K2NiBr5 in P4/mmm, Se substituting for Br (5-fold site), 1 in 20 by DFT-r2SCAN (remark: doubtful: the cells may differ in a second way, such as a distortion that only some of them made, so their differences needn't come from the stated change) → average nearest-neighbor distance at the doped site 2.261 Å, relative change in volume per atom 0.815 %
vanadyl molybdate in P4/n, Cr at the vanadium position, 1 out of 4 by r²SCAN+rVV10 (remark: doubtful: the run may have ended in a false, metastable or unconverged electronic or spin state) → average nearest-neighbor distance at the doped site 1.649 Å
Ti6Al2O in Fm-3m, W substituting for Ti, 1 in 24 by DFT-r2SCAN → average nearest-neighbor distance at the doped site 2.204 Å, relative change in volume per atom -0.320 %
Ba2LaTaO6 in C2/m, As substituting for O (4-fold site), 1 in 24 by DFT-r2SCAN → average nearest-neighbor distance at the doped site 2.573 Å, relative change in volume per atom 2.402 %